Simulation summary

crystal	space group	theory	result
Ta-W-Co-Ni compound TaWCo₃Ni₃	#38	optB88-vdW	DOS within ~0.2 eV of EF 0.536 states/eV per atom
Ag₂HfSO₆	#225	PET-OMat-S+D3(BJ) (machine-learned potential)	Voigt–Reuss–Hill shear modulus 82.71 GPa; polycrystalline Young's modulus (Hill) 218.6 GPa; second-order elastic constant C11 334.2 GPa; second-order elastic constant C12 138.8 GPa; second-order elastic constant C44 73.99 GPa; Voigt-Reuss-Hill Poisson ratio ν_VRH 0.321